Calculated properties

formula; space group; case; method; remark; substitution energy E_sub [eV]
zinc blende Si0.5Ge0.5; -; Nb_Si center, 1 in 27; PBEsol; doubtful; 2.95
Nb3MnS6; P6322; Cd_Mn center, 1 in 4; r2SCAN+rVV10; doubtful: it includes the strain energy of another functional's geometry; 1.21